compound; system; method; remark; ground-state Bader charge of Mo [e]; Q_Bader of Mo (final state, incl. core-hole charge) [e]
pristine molybdenum (110) substrate; "surface Mo atom (bonded to 10 Mo, and to O of the adsorbate; 0.1 Å above the adsorbate-free surface's top heavy atom; one of 2 alike) beside intact adsorbed CO2, coverage = 0.89/nm2"; r²SCAN on r²SCAN+rVV10 geometries; at best metastable, as a reacted form is lower; 0.30; -0.13